Simulation summary

| Crystal | Case | Functional | Remark | Result |
|---|---|---|---|---|
| Y lattice diffusion in face-centred cubic Ir | - | DFT-PBEsol | the same calculation in r2SCAN missed its lab check | Q (formation + migration) 4.06 eV |
| Al diffusion in bulk hcp Ru | - | DFT-PBEsol | the same calculation in r2SCAN missed its lab check | Q (formation + migration) 5.04 eV |
| Zn diffusion along the Σ5 (210)[001] symmetric tilt grain boundary in fcc Rh | - | DFT-PBEsol | the same calculation in r2SCAN missed its lab check | activation energy Q for diffusion parallel to [001], incl. any defect formation 1.89 eV; activation energy Q for diffusion parallel to [1$\bar{2}$0], incl. any defect formation 2.40 eV; minimum activation energy over directions, referenced to bulk diffusion -1.93 eV; ΔQ + E$_{seg}$ for the direction of lowest activation energy, with ΔQ = Q$_{gb}$ − Q$_{bulk}$ -2.25 eV |
| B diffusion along the Σ5 (210)[001] symmetric tilt grain boundary in fcc Cu | - | RPBE | the same calculation in r2SCAN missed its lab check; may depend on the cell's width | activation energy Q for diffusion parallel to [1$\bar{2}$0], incl. any defect formation 1.20 eV; minimum activation energy over directions, referenced to bulk diffusion -0.05 eV; ΔQ + E$_{seg}$ for the direction of lowest activation energy, with ΔQ = Q$_{gb}$ − Q$_{bulk}$ -1.30 eV |
| C diffusion along the Σ17 (530)[001] symmetric tilt grain boundary in bcc Mo | - | RPBE | the same calculation in r2SCAN missed its lab check | activation energy Q for diffusion parallel to [001], incl. any defect formation 1.72 eV; activation energy Q for diffusion parallel to [3$\bar{5}$0], incl. any defect formation 1.72 eV; minimum activation energy over directions, referenced to bulk diffusion 0.48 eV; ΔQ + E$_{seg}$ for the direction of lowest activation energy, with ΔQ = Q$_{gb}$ − Q$_{bulk}$ -1.54 eV |
| O diffusion along the Σ19 (116)[1-10] symmetric tilt grain boundary in bcc W | - | DFT-PBEsol | the same calculation in r2SCAN missed its lab check | activation energy Q for diffusion parallel to [1$\bar{1}$0], incl. any defect formation 0.97 eV; activation energy Q for diffusion parallel to [33$\bar{1}$], incl. any defect formation 3.33 eV; minimum activation energy over directions, referenced to bulk diffusion 0.76 eV; ΔQ + E$_{seg}$ for the direction of lowest activation energy, with ΔQ = Q$_{gb}$ − Q$_{bulk}$ -2.65 eV |
| interfacial diffusion of Ga at the Rh(111)/α-quartz SiO$_2$(0001) coincidence interface with O termination | 13:4 heterointerface supercell, azimuthal angle 13.9°, misfit strain of -1.5% and -1.5% accommodated in SiO$_2$ | DFT-PBEsol | the same calculation in r2SCAN missed its lab check; an idealized interface | activation energy Q for diffusion parallel to [$\bar{1}$01], incl. any defect formation 2.00 eV; activation energy Q for diffusion parallel to [1$\bar{2}$1], incl. any defect formation 2.00 eV; minimum activation energy over directions, referenced to bulk diffusion -1.71 eV; ΔQ + E$_{seg}$ for the direction of lowest activation energy, with ΔQ = Q$_{gb}$ − Q$_{bulk}$ -2.54 eV |
| Al diffusion along the Rh(111)/β-Si$_3$N$_4$(0001) coincidence interface | 25:3 heterointerface supercell, azimuthal angle 30°, misfit strain of 2% and 2% accommodated in Si$_3$N$_4$ | DFT-PBEsol | the same calculation in r2SCAN missed its lab check; an idealized interface | activation energy Q for diffusion parallel to [$\bar{1}$01], incl. any defect formation 2.68 eV; activation energy Q for diffusion parallel to [1$\bar{2}$1], incl. any defect formation 2.68 eV; minimum activation energy over directions, referenced to bulk diffusion -1.13 eV; ΔQ + E$_{seg}$ for the direction of lowest activation energy, with ΔQ = Q$_{gb}$ − Q$_{bulk}$ -1.52 eV |
| Ru interface diffusion at the Mo(110) ∥ TiN(111) CSL interface (Ti termination) | 14:13 heterointerface supercell, azimuthal angle 0.8°, misfit strain of 0.2% and -2.7% accommodated in TiN | DFT-PBEsol | the same calculation in r2SCAN missed its lab check; an idealized interface | activation energy Q for diffusion parallel to [$\bar{1}$11], incl. any defect formation 3.88 eV; activation energy Q for diffusion parallel to [1$\bar{1}$2], incl. any defect formation 3.88 eV |
| As diffusion along the coincidence interface of Rh(111) with Ti-terminated TiN(111) | matched at 16:13 surface cells, rotated by 13.9°, TiN strained by -0.4% and -0.4% | RPBE | the same calculation in r2SCAN missed its lab check; an idealized interface | activation energy Q for diffusion parallel to [$\bar{1}$01], incl. any defect formation 2.52 eV; activation energy Q for diffusion parallel to [1$\bar{2}$1], incl. any defect formation 2.52 eV; minimum activation energy over directions, referenced to bulk diffusion -0.03 eV; ΔQ + E$_{seg}$ for the direction of lowest activation energy, with ΔQ = Q$_{gb}$ − Q$_{bulk}$ -0.24 eV |
| F hopping along the Cu/TiN coincidence interface (Cu(111) ∥ TiN(111), N-terminated) | 4:3 heterointerface supercell, azimuthal angle 30°, misfit strain of -2.4% and -2.4% accommodated in TiN | RPBE | the same calculation in r2SCAN missed its lab check; an idealized interface | activation energy Q for diffusion parallel to [$\bar{1}$01], incl. any defect formation 0.57 eV; activation energy Q for diffusion parallel to [1$\bar{2}$1], incl. any defect formation 0.57 eV |